tetragonal PdNiSc2C (P4/mmm, No. 123) by r²SCAN => Re(ε) at 633 nm -1.0, imaginary part of the relative permittivity at 633 nm 15